Rb₃IrH₆ (Fm3̄m) by DFT-r2SCAN => electric field gradient Vzz at Ir 0.00 ×10²¹ V/m², electric field gradient Vzz at H 1.37 ×10²¹ V/m², asymmetry parameter of the electric field gradient at H 0.00, magnitude of the H quadrupole coupling constant 0.095 MHz, maximum hydrogen nuclear quadrupole resonance (NQR) frequency 0.071 MHz
AgB2S4O16 (P-1) by DFT-r2SCAN => average spin moment per Ag atom including induced moments 1 μB
TaNb₂Pd₈ (C2/m) by DFT-r2SCAN => ρλ product along the least favorable axis 26.4 ×10⁻¹⁶ Ω m²
CsPaOBr₄ (C2/m) by r2SCAN+rVV10 => cell volume per atom 32 Å³/atom
CaMg2PtAl3Ge2 (Amm2) by DFT-r2SCAN => avg. Bader charge (Ca) 1.31 e, avg. Bader charge (Mg) 1.61 e, avg. Bader charge (Pt) -4.15 e, avg. Bader charge (Al) 1.52 e, avg. Bader charge (Ge) -2.47 e
NpZrS₄ (C2/m) by r2SCAN+rVV10 shifted to the HSE06 gap => refractive index at 589 nm nearly normal to the bc plane 2.54, refractive index n along [010] at λ = 589 nm 2.94, principal refractive index at 589 nm (axis inclined 3° to c) 3.03
TbAgTe2 (P-421m) by r2SCAN+rVV10 (remark: 4f levels left out) => hull distance 0.0 meV/atom, mass density 7.39 g cm⁻³, formation energy with SOC -1.070 eV per atom
MgNbO3F (C2/m) by DFT-r2SCAN => Pugh's ratio B/G 2.80, longitudinal sound velocity 6.78 km s⁻¹, transverse elastic wave velocity vt 3.33 km s⁻¹, vm 3.74 km s⁻¹, Debye temperature TD 472 K, κph,min 1.3 W/mK